Calculated properties

bare α-quartz SiO2(0001), closed by siloxane bridges, etch step (*O)4Si + H2O(g) → (*O)3Si(OH) + *OH (H2O breaking the Si-O back bond), 1.44 nm² cell
functional: r2SCAN+rVV10
length of the new Si-O bond in the product: 1.68 Å
length of the new O-H bond in the product: 0.97 Å